Relaxed structures from a DFT study of NH2 adsorbed on Rh(211) precovered with 1.7 (EtCp) per nm²

They can include metastable forms and reference structures, such as a clean host or a free molecule. Learned potentials proposed many of the starting structures, and made any amorphous part.

A slab (C21H29NRh120), relaxed in rev-vdW-DF2 with the first 60 atoms held:
171
Lattice="13.4753 0 0 -2.6951 13.2031 0 0 0 25" pbc="T T F"
Rh 6.738 0 6
Rh -0.27 1.32 6
Rh 6.199 2.641 6
Rh -0.808 3.961 6
Rh 5.66 5.281 6
Rh -1.347 6.601 6
Rh 5.121 7.922 6
Rh -1.887 9.242 6
Rh 4.582 10.562 6
Rh -2.426 11.883 6
Rh 2.156 0.44 6.778
Rh 8.624 1.76 6.778
Rh 1.617 3.081 6.778
Rh 8.085 4.401 6.778
Rh 1.078 5.721 6.778
Rh 7.546 7.042 6.778
Rh 0.539 8.362 6.778
Rh 7.007 9.682 6.778
Rh 0 11.002 6.778
Rh 6.468 12.323 6.778
Rh 11.05 0.88 7.556
Rh 4.043 2.2 7.556
Rh 10.511 3.521 7.556
Rh 3.504 4.841 7.556
Rh 9.972 6.161 7.556
Rh 2.965 7.482 7.556
Rh 9.433 8.802 7.556
Rh 2.426 10.122 7.556
Rh 8.894 11.443 7.556
Rh 1.887 12.763 7.556
Rh 0 0 8.334
Rh 6.468 1.32 8.334
Rh -0.539 2.641 8.334
Rh 5.929 3.961 8.334
Rh -1.078 5.281 8.334
Rh 5.39 6.601 8.334
Rh -1.617 7.922 8.334
Rh 4.851 9.242 8.334
Rh -2.156 10.562 8.334
Rh 4.312 11.883 8.334
Rh 8.894 0.44 9.112
Rh 1.887 1.76 9.112
Rh 8.355 3.081 9.112
Rh 1.347 4.401 9.112
Rh 7.816 5.721 9.112
Rh 0.808 7.042 9.112
Rh 7.277 8.362 9.112
Rh 0.27 9.682 9.112
Rh 6.738 11.002 9.112
Rh -0.269 12.323 9.112
Rh 4.312 0.88 9.89
Rh 10.78 2.2 9.89
Rh 3.773 3.521 9.89
Rh 10.241 4.841 9.89
Rh 3.234 6.161 9.89
Rh 9.702 7.482 9.89
Rh 2.695 8.802 9.89
Rh 9.163 10.122 9.89
Rh 2.156 11.443 9.89
Rh 8.624 12.763 9.89
Rh 13.198 1.315 10.659
Rh 6.182 2.636 10.669
Rh 12.648 3.957 10.66
Rh 5.644 5.274 10.652
Rh 12.109 6.598 10.658
Rh 5.106 7.917 10.652
Rh 11.569 9.243 10.661
Rh 4.56 10.568 10.662
Rh 11.036 11.882 10.66
Rh 4.029 13.201 10.662
Rh 2.145 0.426 11.418
Rh 8.61 1.75 11.425
Rh 1.598 3.069 11.4
Rh 8.062 4.397 11.426
Rh 1.059 5.716 11.388
Rh 7.522 7.021 11.418
Rh 0.518 8.37 11.395
Rh 6.976 9.679 11.4
Rh -0.023 11.008 11.419
Rh 6.452 12.342 11.421
Rh 11.055 0.886 12.185
Rh 4.05 2.19 12.208
Rh 10.509 3.528 12.211
Rh 3.501 4.844 12.198
Rh 9.97 6.156 12.184
Rh 2.96 7.489 12.178
Rh 9.436 8.793 12.19
Rh 2.426 10.129 12.225
Rh 8.893 11.457 12.197
Rh 1.89 12.755 12.197
Rh -0.004 0.011 13.036
Rh 6.462 1.31 13.027
Rh -0.54 2.651 13.025
Rh 5.926 3.964 13.033
Rh -1.078 5.284 13.043
Rh 5.38 6.597 13.02
Rh -1.616 7.916 13.033
Rh 4.834 9.247 13.015
Rh -2.158 10.567 13.033
Rh 4.308 11.89 13.023
Rh 1.861 1.792 13.683
Rh 8.327 3.074 13.67
Rh 1.325 4.414 13.695
Rh 0.761 7.024 13.686
Rh 7.24 8.381 13.675
Rh 0.25 9.643 13.681
Rh 6.713 10.968 13.668
Rh 7.745 5.73 13.839
Rh -0.329 12.317 13.816
Rh 8.846 0.421 13.887
Rh 10.788 2.187 14.439
Rh 3.716 3.554 14.418
Rh 9.632 7.489 14.448
Rh 9.117 10.114 14.399
Rh 4.239 0.876 14.481
Rh 10.166 4.838 14.465
Rh 3.199 6.148 14.473
Rh 2.659 8.763 14.466
Rh 2.087 11.406 14.48
Rh 8.581 12.718 14.483
C 8.781 1.115 16.012
C 7.904 5.854 15.998
N 3.265 7.526 15.994
C -0.226 12.36 15.966
C 6.107 12.886 15.97
H 0.066 1.579 16.078
H 7.88 1.716 16.137
H 5.231 12.244 16.076
H -1.27 12.16 16.236
C 3.082 0.472 16.266
C 10.132 1.603 16.35
H 5.371 3.018 16.264
C 8.947 4.843 16.264
H 6.865 5.671 16.298
C 8.549 7.161 16.279
H 10.368 9.786 16.327
C 0.828 11.362 16.256
C 7.477 12.45 16.31
H 4.196 7.72 16.375
C 10.188 5.509 16.544
H 0.602 10.33 16.529
C 4.465 0.294 16.617
C 10.979 0.416 16.551
H 2.485 1.339 16.55
H 8.694 3.83 16.571
C 9.946 6.961 16.571
H 7.974 8.042 16.569
C 2.042 12.052 16.581
H 7.682 11.469 16.746
H 2.599 7.374 16.756
H -1.592 7.821 16.795
H 10.271 2.487 16.982
H 11.057 5.06 17.03
C -0.313 1.616 17.113
H 2.897 11.608 17.095
H 12.647 2.582 17.233
H 6.361 0.953 17.332
C 5.087 2.707 17.29
C 10.893 7.894 17.281
H 10.071 12.688 17.26
C 12.228 0.439 17.39
C 10.46 9.355 17.351
C 5.299 1.207 17.479
H 4.036 2.995 17.453
H 0.54 1.605 17.808
H 9.492 9.473 17.861
H 11.204 9.962 17.889
H 5.702 3.284 17.998
H 11.033 7.51 18.311
H 11.911 0.47 18.453
H 5.079 0.944 18.534

A slab (C21H29NRh120), relaxed in rev-vdW-DF2 with the first 60 atoms held:
171
Lattice="13.4753 0 0 -2.6951 13.2031 0 0 0 25" pbc="T T F"
Rh 6.738 0 6
Rh -0.27 1.32 6
Rh 6.199 2.641 6
Rh -0.808 3.961 6
Rh 5.66 5.281 6
Rh -1.347 6.601 6
Rh 5.121 7.922 6
Rh -1.887 9.242 6
Rh 4.582 10.562 6
Rh -2.426 11.883 6
Rh 2.156 0.44 6.778
Rh 8.624 1.76 6.778
Rh 1.617 3.081 6.778
Rh 8.085 4.401 6.778
Rh 1.078 5.721 6.778
Rh 7.546 7.042 6.778
Rh 0.539 8.362 6.778
Rh 7.007 9.682 6.778
Rh 0 11.002 6.778
Rh 6.468 12.323 6.778
Rh 11.05 0.88 7.556
Rh 4.043 2.2 7.556
Rh 10.511 3.521 7.556
Rh 3.504 4.841 7.556
Rh 9.972 6.161 7.556
Rh 2.965 7.482 7.556
Rh 9.433 8.802 7.556
Rh 2.426 10.122 7.556
Rh 8.894 11.443 7.556
Rh 1.887 12.763 7.556
Rh 0 0 8.334
Rh 6.468 1.32 8.334
Rh -0.539 2.641 8.334
Rh 5.929 3.961 8.334
Rh -1.078 5.281 8.334
Rh 5.39 6.601 8.334
Rh -1.617 7.922 8.334
Rh 4.851 9.242 8.334
Rh -2.156 10.562 8.334
Rh 4.312 11.883 8.334
Rh 8.894 0.44 9.112
Rh 1.887 1.76 9.112
Rh 8.355 3.081 9.112
Rh 1.347 4.401 9.112
Rh 7.816 5.721 9.112
Rh 0.808 7.042 9.112
Rh 7.277 8.362 9.112
Rh 0.27 9.682 9.112
Rh 6.738 11.002 9.112
Rh -0.269 12.323 9.112
Rh 4.312 0.88 9.89
Rh 10.78 2.2 9.89
Rh 3.773 3.521 9.89
Rh 10.241 4.841 9.89
Rh 3.234 6.161 9.89
Rh 9.702 7.482 9.89
Rh 2.695 8.802 9.89
Rh 9.163 10.122 9.89
Rh 2.156 11.443 9.89
Rh 8.624 12.763 9.89
Rh 13.195 1.317 10.651
Rh 6.18 2.637 10.659
Rh 12.646 3.958 10.655
Rh 5.642 5.282 10.663
Rh 12.108 6.604 10.661
Rh 5.107 7.921 10.661
Rh 11.575 9.242 10.661
Rh 4.572 10.555 10.661
Rh 11.034 11.876 10.668
Rh 4.023 13.198 10.661
Rh 2.133 0.437 11.426
Rh 8.605 1.755 11.386
Rh 1.594 3.062 11.415
Rh 8.065 4.406 11.392
Rh 1.05 5.718 11.399
Rh 7.522 7.05 11.421
Rh 0.522 8.38 11.42
Rh 6.996 9.669 11.42
Rh -0.01 10.992 11.426
Rh 6.448 12.307 11.399
Rh 11.051 0.874 12.178
Rh 4.042 2.197 12.186
Rh 10.507 3.517 12.199
Rh 3.512 4.834 12.193
Rh 9.97 6.176 12.206
Rh 2.966 7.496 12.198
Rh 9.43 8.808 12.196
Rh 2.429 10.126 12.187
Rh 8.899 11.443 12.223
Rh 1.885 12.769 12.214
Rh 13.47 0 13.021
Rh 6.465 1.326 13.043
Rh 12.925 2.643 13.018
Rh 5.932 3.951 13.032
Rh 12.384 5.285 13.025
Rh 5.391 6.607 13.036
Rh 11.851 7.925 13.019
Rh 4.853 9.25 13.04
Rh -2.155 10.554 13.022
Rh 4.307 11.887 13.029
Rh 8.841 0.441 13.683
Rh 8.332 3.064 13.689
Rh 1.31 4.419 13.672
Rh 7.801 5.689 13.678
Rh 0.783 7.007 13.667
Rh 6.711 11.03 13.683
Rh -0.295 12.316 13.67
Rh 1.817 1.765 13.83
Rh 7.227 8.35 13.844
Rh 0.215 9.659 13.894
Rh 10.201 4.788 14.415
Rh 3.19 6.153 14.4
Rh 2.149 11.425 14.445
Rh 4.236 0.879 14.471
Rh 10.732 2.193 14.469
Rh 3.696 3.528 14.457
Rh 9.637 7.448 14.493
Rh 2.652 8.758 14.48
Rh 9.111 10.133 14.462
Rh 8.573 12.787 14.466
N 11.205 0.932 16.022
C 1.947 1.866 15.978
C 7.415 8.405 16.005
C 0.182 8.879 15.972
C 0.126 10.309 16.023
H -0.68 8.217 16.071
H 4.922 10.796 16.05
H 7.445 5.529 16.21
H -0.792 10.881 16.169
C 3.007 0.874 16.258
H 0.913 1.669 16.285
C 2.562 3.185 16.263
C 8.475 7.408 16.332
H 6.379 8.202 16.307
C 1.56 8.469 16.308
C 8.016 9.733 16.274
C 1.473 10.824 16.35
H 4.329 5.855 16.382
H 12.09 1.119 16.502
H 1.963 4.054 16.54
H 9.962 4.983 16.531
C 2.345 9.654 16.547
C 4.229 1.566 16.553
C 3.955 3.012 16.583
C 9.696 8.129 16.584
C 9.411 9.562 16.564
H 7.422 10.601 16.557
H 0.074 13.061 16.567
H 10.462 0.792 16.71
H 1.784 7.493 16.744
H 5.859 3.92 16.903
C 8.093 6.075 16.926
H 5.102 1.133 17.047
H 10.057 10.308 17.028
H 1.599 11.708 16.985
H 10.577 7.709 17.073
C 4.534 10.863 17.081
H 4.019 11.833 17.168
C 4.847 3.962 17.342
H 4.133 8.739 17.271
C 9.247 5.187 17.368
C 4.363 5.407 17.403
C 3.596 9.696 17.383
H 8.886 4.21 17.719
H 3.357 5.482 17.845
H 7.452 6.285 17.806
H 5.383 10.869 17.782
H 5.043 6.029 18.004
H 9.84 5.653 18.169
H 4.948 3.572 18.375
H 3.281 9.749 18.446

A slab (C21H29NRh120), relaxed in rev-vdW-DF2 with the first 60 atoms held:
171
Lattice="13.4753 0 0 -2.6951 13.2031 0 0 0 25" pbc="T T F"
Rh 6.738 0 6
Rh -0.27 1.32 6
Rh 6.199 2.641 6
Rh -0.808 3.961 6
Rh 5.66 5.281 6
Rh -1.347 6.601 6
Rh 5.121 7.922 6
Rh -1.887 9.242 6
Rh 4.582 10.562 6
Rh -2.426 11.883 6
Rh 2.156 0.44 6.778
Rh 8.624 1.76 6.778
Rh 1.617 3.081 6.778
Rh 8.085 4.401 6.778
Rh 1.078 5.721 6.778
Rh 7.546 7.042 6.778
Rh 0.539 8.362 6.778
Rh 7.007 9.682 6.778
Rh 0 11.002 6.778
Rh 6.468 12.323 6.778
Rh 11.05 0.88 7.556
Rh 4.043 2.2 7.556
Rh 10.511 3.521 7.556
Rh 3.504 4.841 7.556
Rh 9.972 6.161 7.556
Rh 2.965 7.482 7.556
Rh 9.433 8.802 7.556
Rh 2.426 10.122 7.556
Rh 8.894 11.443 7.556
Rh 1.887 12.763 7.556
Rh 0 0 8.334
Rh 6.468 1.32 8.334
Rh -0.539 2.641 8.334
Rh 5.929 3.961 8.334
Rh -1.078 5.281 8.334
Rh 5.39 6.601 8.334
Rh -1.617 7.922 8.334
Rh 4.851 9.242 8.334
Rh -2.156 10.562 8.334
Rh 4.312 11.883 8.334
Rh 8.894 0.44 9.112
Rh 1.887 1.76 9.112
Rh 8.355 3.081 9.112
Rh 1.347 4.401 9.112
Rh 7.816 5.721 9.112
Rh 0.808 7.042 9.112
Rh 7.277 8.362 9.112
Rh 0.27 9.682 9.112
Rh 6.738 11.002 9.112
Rh -0.269 12.323 9.112
Rh 4.312 0.88 9.89
Rh 10.78 2.2 9.89
Rh 3.773 3.521 9.89
Rh 10.241 4.841 9.89
Rh 3.234 6.161 9.89
Rh 9.702 7.482 9.89
Rh 2.695 8.802 9.89
Rh 9.163 10.122 9.89
Rh 2.156 11.443 9.89
Rh 8.624 12.763 9.89
Rh 13.194 1.315 10.652
Rh 6.179 2.637 10.658
Rh 12.648 3.957 10.655
Rh 5.641 5.282 10.661
Rh 12.109 6.604 10.661
Rh 5.108 7.922 10.659
Rh 11.575 9.241 10.663
Rh 4.573 10.556 10.659
Rh 11.032 11.875 10.674
Rh 4.023 13.199 10.659
Rh 2.132 0.437 11.428
Rh 8.604 1.754 11.386
Rh 1.594 3.061 11.417
Rh 8.064 4.405 11.392
Rh 1.049 5.717 11.399
Rh 7.523 7.05 11.418
Rh 0.522 8.38 11.42
Rh 6.998 9.671 11.42
Rh -0.014 10.992 11.428
Rh 6.451 12.306 11.4
Rh 11.052 0.871 12.179
Rh 4.04 2.195 12.184
Rh 10.509 3.512 12.191
Rh 3.51 4.833 12.191
Rh 9.972 6.168 12.197
Rh 2.965 7.496 12.196
Rh 9.434 8.81 12.202
Rh 2.428 10.125 12.184
Rh 8.902 11.434 12.243
Rh 1.884 12.769 12.21
Rh 13.47 0 13.027
Rh 6.464 1.327 13.041
Rh 12.925 2.641 13.02
Rh 5.932 3.954 13.029
Rh 12.38 5.282 13.029
Rh 5.391 6.608 13.032
Rh 11.851 7.926 13.023
Rh 4.85 9.253 13.037
Rh 11.32 10.552 13.033
Rh 4.308 11.889 13.026
Rh 8.838 0.443 13.681
Rh 8.329 3.066 13.689
Rh 1.311 4.417 13.674
Rh 7.798 5.681 13.675
Rh 0.783 7.006 13.667
Rh 6.71 11.029 13.689
Rh -0.294 12.317 13.672
Rh 1.816 1.768 13.848
Rh 7.223 8.37 13.819
Rh 0.224 9.66 13.889
Rh 3.706 3.527 14.448
Rh 10.191 4.786 14.409
Rh 3.19 6.153 14.398
Rh 2.166 11.427 14.438
Rh 4.24 0.877 14.465
Rh 10.726 2.206 14.467
Rh 9.63 7.43 14.47
Rh 2.657 8.755 14.48
Rh 9.112 10.119 14.506
Rh 8.556 12.794 14.469
N 11.139 0.947 16.023
C 1.989 1.893 16.004
C 7.327 8.416 15.971
C 0.194 8.913 15.97
C 0.175 10.345 16.017
H -0.681 8.269 16.075
H 4.977 10.722 16.055
C 8.292 7.326 16.217
H 6.27 8.291 16.235
H -0.725 10.947 16.152
C 3.034 0.881 16.269
H 0.955 1.714 16.322
C 2.633 3.201 16.282
H 4.464 5.825 16.313
C 1.563 8.474 16.31
C 8.048 9.669 16.322
H 7.983 6.302 16.431
C 1.527 10.83 16.353
H 10.584 11.97 16.402
H 12.007 1.129 16.536
C 4.274 1.55 16.544
C 4.03 3.001 16.57
H 2.055 4.079 16.575
C 9.558 7.895 16.578
C 2.372 9.641 16.551
H 0.088 13.072 16.58
H 10.37 0.818 16.685
H 1.767 7.491 16.742
C 9.41 9.353 16.659
H 7.525 10.563 16.662
H 5.97 3.855 16.794
H 5.146 1.102 17.026
H 1.669 11.713 16.986
H 10.363 7.364 17.091
C 4.587 10.802 17.084
H 4.092 11.783 17.164
C 4.98 3.935 17.277
C 4.551 5.397 17.339
H 4.137 8.687 17.285
C 3.622 9.657 17.39
H 11.377 9.751 17.357
C 10.333 11.645 17.427
C 10.357 10.126 17.537
H 9.336 12.047 17.662
H 3.582 5.521 17.846
H 5.433 10.793 17.788
H 5.296 6.004 17.876
H -2.422 12.095 18.13
H 5.116 3.555 18.309
H 3.306 9.725 18.451
H 10.124 9.838 18.582

A slab (C21H27Rh120), relaxed in rev-vdW-DF2 with the first 60 atoms held:
168
Lattice="13.4753 0 0 -2.6951 13.2031 0 0 0 25" pbc="T T F"
Rh 6.738 0 6
Rh -0.27 1.32 6
Rh 6.199 2.641 6
Rh -0.808 3.961 6
Rh 5.66 5.281 6
Rh -1.347 6.601 6
Rh 5.121 7.922 6
Rh -1.887 9.242 6
Rh 4.582 10.562 6
Rh -2.426 11.883 6
Rh 2.156 0.44 6.778
Rh 8.624 1.76 6.778
Rh 1.617 3.081 6.778
Rh 8.085 4.401 6.778
Rh 1.078 5.721 6.778
Rh 7.546 7.042 6.778
Rh 0.539 8.362 6.778
Rh 7.007 9.682 6.778
Rh 0 11.002 6.778
Rh 6.468 12.323 6.778
Rh 11.05 0.88 7.556
Rh 4.043 2.2 7.556
Rh 10.511 3.521 7.556
Rh 3.504 4.841 7.556
Rh 9.972 6.161 7.556
Rh 2.965 7.482 7.556
Rh 9.433 8.802 7.556
Rh 2.426 10.122 7.556
Rh 8.894 11.443 7.556
Rh 1.887 12.763 7.556
Rh 0 0 8.334
Rh 6.468 1.32 8.334
Rh -0.539 2.641 8.334
Rh 5.929 3.961 8.334
Rh -1.078 5.281 8.334
Rh 5.39 6.601 8.334
Rh -1.617 7.922 8.334
Rh 4.851 9.242 8.334
Rh -2.156 10.562 8.334
Rh 4.312 11.883 8.334
Rh 8.894 0.44 9.112
Rh 1.887 1.76 9.112
Rh 8.355 3.081 9.112
Rh 1.347 4.401 9.112
Rh 7.816 5.721 9.112
Rh 0.808 7.042 9.112
Rh 7.277 8.362 9.112
Rh 0.27 9.682 9.112
Rh 6.738 11.002 9.112
Rh -0.269 12.323 9.112
Rh 4.312 0.88 9.89
Rh 10.78 2.2 9.89
Rh 3.773 3.521 9.89
Rh 10.241 4.841 9.89
Rh 3.234 6.161 9.89
Rh 9.702 7.482 9.89
Rh 2.695 8.802 9.89
Rh 9.163 10.122 9.89
Rh 2.156 11.443 9.89
Rh 8.624 12.763 9.89
Rh 6.727 -0.001 10.662
Rh 13.196 1.314 10.66
Rh 6.184 2.636 10.669
Rh 12.647 3.957 10.66
Rh 5.646 5.277 10.654
Rh 12.109 6.597 10.659
Rh 5.103 7.917 10.655
Rh 11.568 9.242 10.661
Rh 4.564 10.566 10.663
Rh 11.033 11.882 10.66
Rh 2.141 0.425 11.416
Rh 8.611 1.751 11.425
Rh 1.595 3.065 11.397
Rh 8.062 4.397 11.424
Rh 1.057 5.715 11.385
Rh 7.523 7.022 11.415
Rh 0.514 8.369 11.391
Rh 6.977 9.679 11.398
Rh -0.029 11.009 11.417
Rh 6.452 12.342 11.42
Rh 11.052 0.884 12.185
Rh 4.05 2.18 12.204
Rh 10.509 3.528 12.213
Rh 3.504 4.826 12.181
Rh 9.971 6.157 12.185
Rh 2.958 7.491 12.176
Rh 9.434 8.794 12.191
Rh 2.42 10.146 12.2
Rh 8.89 11.457 12.198
Rh 1.888 12.763 12.192
Rh 13.472 0.01 13.037
Rh 6.463 1.311 13.029
Rh -0.541 2.65 13.025
Rh 5.923 3.963 13.034
Rh -1.078 5.286 13.04
Rh 5.375 6.599 13.035
Rh -1.616 7.914 13.03
Rh 4.83 9.244 13.03
Rh 11.317 10.566 13.033
Rh 4.305 11.89 13.024
Rh 1.86 1.791 13.683
Rh 8.326 3.075 13.669
Rh 1.327 4.411 13.693
Rh 0.789 7.029 13.691
Rh 7.234 8.379 13.672
Rh 0.252 9.644 13.679
Rh 6.709 10.968 13.667
Rh 7.743 5.729 13.832
Rh -0.326 12.314 13.816
Rh 8.845 0.421 13.886
Rh 10.787 2.187 14.438
Rh 3.718 3.551 14.418
Rh 3.171 6.154 14.412
Rh 9.628 7.488 14.447
Rh 2.642 8.756 14.411
Rh 9.116 10.114 14.399
Rh 4.238 0.874 14.481
Rh 10.164 4.839 14.467
Rh 2.087 11.403 14.482
Rh 8.579 12.718 14.482
C 8.779 1.116 16.011
C 7.892 5.855 15.992
C -0.229 12.347 15.965
C 6.105 12.887 15.97
H 0.058 1.594 16.081
H 7.878 1.718 16.135
H 5.23 12.245 16.077
H -1.272 12.141 16.234
C 3.07 0.465 16.261
C 10.129 1.605 16.35
H 5.281 3.042 16.269
C 8.937 4.846 16.262
H 6.851 5.673 16.286
C 8.531 7.163 16.272
H 10.35 9.793 16.321
C 0.832 11.357 16.258
C 7.476 12.453 16.311
H 2.466 1.329 16.54
C 10.174 5.517 16.546
H 0.612 10.326 16.54
C 4.454 0.298 16.614
C 10.976 0.419 16.552
H 8.686 3.833 16.57
C 9.927 6.968 16.572
H 7.949 8.041 16.558
C 2.042 12.057 16.579
H 7.681 11.472 16.748
H 11.862 7.83 16.812
H 10.267 2.49 16.98
H 11.044 5.071 17.035
C -0.319 1.624 17.117
H 2.899 11.621 17.096
H 12.639 2.588 17.243
H 6.344 0.995 17.309
C 5.026 2.717 17.299
C 10.867 7.905 17.287
C 10.43 9.365 17.347
H 10.073 12.695 17.257
C 12.226 0.443 17.39
C 5.279 1.222 17.472
H 3.973 2.979 17.489
H 0.536 1.612 17.81
H 9.456 9.483 17.846
H 11.168 9.974 17.891
H 5.643 3.306 17.996
H 10.996 7.524 18.32
H 11.91 0.47 18.453
H 5.08 0.944 18.528
